formula; system; theory; remark; result
H-covered Si(001)-2×1; "reaction H* + H* → H2(g) (recombinative desorption; both atoms leave one Ge atom) with both atoms from the first of two neighbouring top atoms that aren't dimerised (GeH-H and GeH-H), 2.36 nm² surface cell"; r2SCAN+rVV10; -; "ZPE correction to the barrier -0.11 eV; ΔE_ZPE of the reaction, with the products at infinite separation -0.14 eV"
the gas-phase dissociative ionization e⁻ + IrMeF3 → IrMeF2⁺ + F + 2 e⁻; -; CCSD(T)//ωB97X-D3(BJ); "not checked against measurements; a ground state's spin is unsure"; 0 K thermochemical limit for the reaction 12.52 eV
B- and P-doped silica glass with B:P:Si = 3:2:14 (simulated as Si28B6P4O75); reaction B-O + H2 → B-H + H-O of one molecule with one B-O bond, at one 1.36 Å bond selected for low product energy, attacked B coordinated by 3 O, leaving O by 1 B and 1 Si, B–O–Si angle 149°; r2SCAN on r2SCAN+rVV10 geometries; "barely checked against measurements; the glass is a bond-switching model; probably about 0.2 eV too low, to judge by coupled cluster on molecules"; "reaction barrier measured from the free molecule and the empty glass 2.16 eV; energy barrier relative to the most stable pre-reaction complex at the bond 2.17 eV"
the gas-phase dissociation InHBr → InBr + H; -; ωB97M-V//ωB97X-D3(BJ); not checked against measurements; dissociation energy at 0 K 0.84 eV
gaseous TaHF; name: fluorohydridotantalum; B2GP-PLYP-D3(BJ)//ωB97X-D3(BJ); "the doublet is spin-contaminated, so the true gap may differ much; a ground state's spin is unsure"; electronic energy of the doublet relative to the quartet 0.13 eV
gas-phase ion-pair formation e⁻ + Si(NH2)(NMe2)3 → Si(NH2)(NMe2)2⁺ + NMe2⁻ + e⁻; -; PBE0-D3(BJ)//ωB97X-D3(BJ); not checked against measurements; 0 K thermochemical limit for the reaction 8.69 eV
transition state in the aqueous cleavage of the Zr-O bond of ZrF3-OZr(OH)3 (a cluster model of ZrO2) by water; "3 further explicit waters, in pure water, hydrolysis; at this point: Zr-O breaks"; B3LYP-D4/C-PCM; -; "zirconium–oxygen separation along the bond to the leaving group 2.925 angstrom; unsigned wavenumber of the imaginary mode 112 cm-1"
gas-phase dissociative ionization e⁻ + InMe3(CO) → InMe3⁺ + CO + 2 e⁻; -; CCSD(T)//ωB97X-D3(BJ); not checked against measurements; 0 K thermochemical limit for the reaction 8.27 eV
EtCpH adsorbed on Si-terminated NiSi2(111); EtCpH: 1-ethylcyclopentadiene; rev-vdW-DF2; -; "smallest bond length between C of the adsorbate and Si of the surface 2.01 angstrom; d_max(C-C) within the adsorbate 1.55 angstrom"
gas-phase electron-impact dissociative ionization Pt(CO) + e⁻ → CO⁺ + Pt + 2e⁻; -; CCSD(T)//ωB97X-D3(BJ); "not checked against measurements; includes a large, rough spin-orbit shift; a ground state's spin is unsure"; 0 K thermochemical limit for the reaction 16.86 eV
an extra Al atom in amorphous CaMgSi2O6; mean over cells' lowest sites; PBEsol on r2SCAN geometries; "not checked against measurements; a learned potential made the glass"; (+3/+1) transition level above the valence band 2.67 eV
gas-phase dissociative electron attachment e⁻ + SnCl3(NHtBu) → SnCl3⁻ + NHtBu; -; ωB97M-V//ωB97X-D3(BJ); not checked against measurements; 0 K thermochemical limit for the reaction -1.20 eV